Compound & Space group & Case & Theory & Remark & Result \\
\hline
HfZrS2Se2 & C2/m & sheet, 5 layers & r2SCAN+D3(BJ) & - & average nearest-neighbor distance ⟨d$_{NN}$⟩ 2.584 Å; thickness between the outermost atoms 27.47 Å; average spacing between adjacent layers 6.073 Å \\
silver zinc indium selenide AgZnInSe$_3$ & Cm, no. 8 & Cd$_\text{In}$, 1/6 substitution & GGA-PBEsol & - & theoretical E$_{gap}$ (HOMO-LUMO) 0.000 eV \\
La2O3-type U$_2$N$_3$ & - & - & DFT-LDA & - & theoretical VBM–CBM gap 0.00 eV \\
W3SnS4Se4 & Pm & neutral Se vacancy (site 1 of 4), 24-atom cell & r2SCAN+rVV10 & - & density of states within about 0.4 eV of the Fermi energy 0.172 states/eV per atom \\
BaRa$_2$Al$_3$Si$_3$H$_3$ & R3, no. 146 & - & PET-MAD-S 1.6 (machine-learned potential) & - & average volume per atom 22.6 Å3/atom \\
Fr3Cu3Sb2 & R-3m & - & PET-MAD-S 1.6 (machine-learned potential) & - & E$_f$ -0.25 eV/atom \\
calcium platinum aluminum silicide CaPt$_2$AlSi & P4/nmm, no. 129 & (100) surface plane, d$_{slab}$ = 8.3 Å & GGA-PBEsol & - & density of states within about 0.2 eV of the Fermi energy 0.482 states/eV per atom \\
Heusler Rh$_2$CuSn & Fm-3m, no. 225 & (110) surface plane, d$_{slab}$ = 4.3 Å & r²SCAN & - & work function φ 4.79 eV \\
Pd-In compound PdIn$_3$ & Cmcm, no. 63 & - & PET-OMat-S (machine-learned potential) & - & average volume per atom 22.7 Å3/atom \\
half-Heusler HoNiBi & - & - & r²SCAN & - & average volume per atom 22.6 Å3/atom \\
Hf$_2$PtSe$_3$Te$_3$ & - & freestanding sheet & HSE & - & EA 4.32 eV \\
lead selenide Pb$_2$Se$_5$ & P1, no. 1 & Pb$_\text{i}^{0}$, cell size N$_{atoms}$ = 35 & HSE & - & largest displacement of a host atom 1.097 Å \\
Ba3Mg4Au4 & Immm & - & GGA-PBEsol & - & density of states within about 0.4 eV of the Fermi energy 0.549 states/eV per atom \\
KAgReBr5Cl & P1 & - & r²SCAN & - & average volume per atom 32.3 Å3/atom \\
In3B2P2As3 & Cm & Si substituting for P (3-fold site), 1 in 6 & DFT-LDA & - & density of states within about 0.4 eV of the Fermi energy 0.123 states/eV per atom \\
Sn2O3 & - & Sb substituting for Sn (6-fold site) in a sheet, 1 in 12 & WC & doubtful & EA 4.06 eV \\